Computed values

We ran DFT (PBEsol) on IrCu2Al (F-43m) and found that its D(E) averaged from about 0.2 eV below to about 0.2 eV above EF is 0.355 states/eV per atom, its Fermi-surface average of vF is 7.176 10⁵ m/s, its C11 is 189.9 GPa, its C12 is 203.1 GPa, its C44 is 116.0 GPa and its Drude plasma energy ħω_p averaged over directions is 6.513 eV.